With rSCAN, we obtain for high quartz (SiO2) (remark: doubtful: it includes the strain energy of another functional's geometry) a ΔE (vs. P3121 phase) of 10.21 meV per atom. Calculations on Se (space group Pbam) with LAK (remark: doubtful: it includes the strain energy of another functional's geometry) yield a ΔE (vs. P3121 phase) of 314.9 meV per atom. With GFN1-xTB (tight binding), we obtain for TiO2 (space group Fd-3m) a ΔE (vs. P3121 phase) of 9.80 meV per atom.